DFT results

r²SCAN predicts that ordered Cu2CdSn0.5Si0.5SSe3 [Cm] (uniaxial strain ε = +2% along [001]) has a volume of 23 Å³ per atom. r²SCAN predicts that pyrite-type SnO2 [Pa-3] (+3.38% shear strain between [110] and [001]) (remark: doubtful) has a hole mass (harmonic mean over directions) of 2.264 m_e.